Computed values

Crystal	Symmetry	Case	Method	Remark	Result	experiment
Ca2Au3Ga2	#63	-	PBEsol	-	bulk elastic modulus 78 GPa	-
Hf3O(11-20) slab	#167	-	r2SCAN	-	work function Φ 3.76 eV	-
RbO3	#14	-	Boltzmann equation in r²SCAN+U	-	average frequency-normalised phonon broadening at 300 K at the r2SCAN+U level 65.0 %	-
LiMgZr	#129	-	r2SCAN	-	volume per atom 21.8 Å3/atom	-
Ag2CdSiSeS3	Cm	-	HSE06+D3	-	calculated bandgap 1.99 eV	-
CuAlTeS	#9	-	r²SCANh	-	volume per atom 22.5 Å3/atom	-
LiMo2O4	#74	-	r²SCAN+U+rVV10	-	crystallographic density D_x 5.32 g/cm^3; energy above the convex hull of competing phases 45 meV/atom	-
Ti2V4O9	P-3c1	-	r²SCAN+U, with HSE06's ε∞	-	static dielectric constant 22.5	-
Fe5Pd7	P4/mmm	double counting: fixed, bands: r2scan, kelvin: 600	r²SCAN+DMFT at 600 K with a fixed double counting	-	relative change in resistivity for a tenfold reduction in the assumed scattering rate 8 %; thermoelectric power factor S²σ of the paramagnetic phase at 600 K from DMFT 0.9 μW/(cm K²); κ_e(600 K) from paramagnetic DMFT 14.6 W/m-K	-
CuIn5Te8	#81	-	r²SCAN+rVV10	-	bulk elastic modulus 31 GPa	-
Mg2Ag6In	#136	-	r2SCAN	-	net spin moment 0.00 μB per atom	-
FeCoB2(210) slab	#11	-	r2SCAN	-	surface energy 2.13 J m-2	-
Ir3Si	I4/mcm	-	r2SCAN	-	bulk elastic modulus 321 GPa	-
KAs	P212121	-	r2SCAN	-	lattice thermal conductivity along the a axis at 300 K from the Boltzmann transport equation with r2SCAN 1.01 W/m-K; lattice thermal conductivity along the b axis at 300 K (BTE, r2SCAN) 0.56 W/m-K; lattice thermal conductivity along the c axis at 300 K (BTE, r2SCAN) 0.61 W/m-K; mean free path above which phonons carry half of the heat at 300 K (Boltzmann transport, r²SCAN) 9.7 nm; isotropic average of the lattice thermal conductivity tensor at 300 K without isotopic disorder (phonon Boltzmann equation, r2SCAN meta-GGA) 0.73 W/m-K; four-phonon contribution to the total scattering rate of heat-carrying phonons at 300 K (BTE, r2SCAN) 9.8 %	-
GdO(NO3)	#113	wavelength: 193	HSE06	-	n(193 nm, HSE06) 2.31; birefringence at 193 nm from the HSE06 band structure 0.747	-
NaAg6Al6	#71	-	r2SCAN	-	crystallographic density D_x 6.08 g/cm^3; energy above the convex hull of competing phases 26 meV/atom; energy of cohesion 3.11 eV/atom; density of states at the Fermi energy 0.29 per eV per atom	-
SrAg2Sn2	#139	-	Meep, on r²SCAN	-	polarization extinction ratio (PER) of the wire grid at 248 nm 19.4 dB; optical transmission through the wire-grid polarizer (WGP) at 248 nm 44 %	-
Dy2O2(CN2)	#164	-	HSE06	-	κ_lat (a axis, 300 K, HSE06 BTE) 9.76 W/m-K; κ_ph,b (300 K, HSE06 BTE) 9.76 W/m-K; HSE06 lattice thermal conductivity κ_lat in the c direction at 300 K from the phonon Boltzmann equation 6.39 W/m-K; HSE06 BTE mean free path Λ_50 at 50% thermal conductivity accumulation at 300 K 31.1 nm; mean lattice contribution to the thermal conductivity at 300 K with all elements monoisotopic (Boltzmann equation, HSE06) 8.67 W/m-K; HSE06-BTE ratio of four-phonon to total scattering for heat-conducting modes at T = 300 K 10.1 %	-
AgScSeS	#160	-	r2SCAN	-	net spin moment 0.00 μB per atom	-
BaTeS3	#62	-	AMSET without the carriers' screening of phonons (r²SCAN's bands fitted to HSE06's, with spin-orbit coupling)	-	p-type carrier mobility at 600 K computed with AMSET 2 cm² V⁻¹ s⁻¹; maximum p-type power factor at 600 K from AMSET 3.5 μW/(cm K²); thermoelectric power from AMSET for 10¹⁹ holes/cm³ at 600 K 501 μV K⁻¹; p-type zT_max at 600 K for an assumed κ_lat 0.19; second-best-axis μ_p at 600 K computed with AMSET 2 cm² V⁻¹ s⁻¹; intrinsic hole–polar-phonon scattering rate at 600 K 571.2 per ps	-
molysite (FeCl3)	-	-	r²SCAN+U+rVV10	-	crystallographic density D_x 2.92 g/cm^3; energy above the convex hull of competing phases -97 meV/atom	density 2.9 g/cm³ (given as specific gravity)
Cu2MgSiS4	#121	-	HSE06	-	κ_lat (a axis, 300 K, HSE06 BTE) 5.71 W/m-K; κ_ph,b (300 K, HSE06 BTE) 5.71 W/m-K; HSE06 lattice thermal conductivity κ_lat in the c direction at 300 K from the phonon Boltzmann equation 4.65 W/m-K; HSE06 BTE mean free path Λ_50 at 50% thermal conductivity accumulation at 300 K 93.8 nm; mean lattice contribution to the thermal conductivity at 300 K with all elements monoisotopic (Boltzmann equation, HSE06) 5.40 W/m-K; HSE06-BTE ratio of four-phonon to total scattering for heat-conducting modes at T = 300 K 15.4 %	-
CdZn2O3	#9	-	Boltzmann equation in r²SCAN+rVV10	-	off-diagonal share of the lattice thermal conductivity at 300 K from r2SCAN Boltzmann transport 2.48 %; max-to-min anisotropy ratio of the phonon thermal conductivity at 300 K from r²SCAN BTE calculations 1.20; lowest principal lattice thermal conductivity at 300 K from the phonon Boltzmann equation with r2SCAN force constants 8.23 W/m-K; mean relative phonon linewidth at 300 K (BTE, r2SCAN) 1.07 %; BTE-calculated mean phonon thermal conductivity κ_ph at 300 K using the r²SCAN functional 9.16 W/m-K	-
K2CrOF5	#63	-	r²SCAN+U	the magnetic order is undecided	site magnetic moment (max.) 0.90 Bohr magnetons; saturation magnetic polarisation J_s 0.00 T; magnetic energy difference ΔE = E_other − E_FM (lowest-energy other order) 0.0 meV per magnetic atom	-
Hf2ZnC	#194	-	r2SCAN	-	heat of formation -0.62 eV/atom	-
hexagonal Y2O2S	#164	-	Boltzmann equation in r²SCAN+rVV10	-	off-diagonal share of the lattice thermal conductivity at 300 K from r2SCAN Boltzmann transport 0.66 %; max-to-min anisotropy ratio of the phonon thermal conductivity at 300 K from r²SCAN BTE calculations 1.42; lowest principal lattice thermal conductivity at 300 K from the phonon Boltzmann equation with r2SCAN force constants 13.75 W/m-K; mean relative phonon linewidth at 300 K (BTE, r2SCAN) 1.01 %; BTE-calculated mean phonon thermal conductivity κ_ph at 300 K using the r²SCAN functional 17.57 W/m-K	-
Ba8Pt3Ag	#166	-	rev-vdW-DF2	-	volume per atom 44.8 Å3/atom	-
Sr3Al3N5(10-1) slab	#2	-	r2SCAN	-	ionization potential (IP) 2.52 eV	-
SrNb2O6	P21/c	-	Boltzmann equation in r²SCAN	-	off-diagonal share of the lattice thermal conductivity at 300 K from r2SCAN Boltzmann transport 14.51 %; max-to-min anisotropy ratio of the phonon thermal conductivity at 300 K from r²SCAN BTE calculations 1.43; lowest principal lattice thermal conductivity at 300 K from the phonon Boltzmann equation with r2SCAN force constants 3.55 W/m-K; mean relative phonon linewidth at 300 K (BTE, r2SCAN) 2.22 %; BTE-calculated mean phonon thermal conductivity κ_ph at 300 K using the r²SCAN functional 4.07 W/m-K; r²SCAN κ_l,avg at T = 300 K and grain size d = 20 nm 2.27 W/m-K	-
Ti8C2N3	R-3m	(01-12) surface	r2SCAN	-	surface energy 1.95 J m-2	-
MgHgZn2S4	#121	temperature: 300, mass of: Hg, mass: 112.4	Boltzmann equation in r²SCAN, with Hg's mass set to 112.4	-	relative coherence contribution to the lattice thermal conductivity at 300 K (BTE, r2SCAN, one element's mass changed) 2.93 %; relative weight of four-phonon processes in the scattering of heat-conducting phonons at 300 K after changing the mass of one atomic species (r2SCAN Boltzmann transport) 23.0 %; phonon MFP at 50% κ_L accumulation at 300 K from the r2SCAN BTE with the atomic mass of one element modified 140.9 nm; κ_L along a at 300 K (BTE, r2SCAN, one element's mass modified) 4.91 W/m-K; b-axis lattice thermal conductivity at 300 K (BTE, r2SCAN) with the atomic mass of one element changed 4.91 W/m-K; lattice thermal conductivity along the c axis at 300 K (BTE, r2SCAN, one element's mass modified) 3.85 W/m-K	-
LiCaMgSiN3	C2/m	-	Boltzmann equation in r²SCAN	-	off-diagonal share of the lattice thermal conductivity at 300 K from r2SCAN Boltzmann transport 11.00 %; max-to-min anisotropy ratio of the phonon thermal conductivity at 300 K from r²SCAN BTE calculations 1.37; lattice thermal conductivity along the least conductive direction at 300 K (r2SCAN) 4.56 W/m-K; mean relative phonon linewidth at 300 K (BTE, r2SCAN) 2.40 %; BTE-calculated mean phonon thermal conductivity κ_ph at 300 K using the r²SCAN functional 5.50 W/m-K	-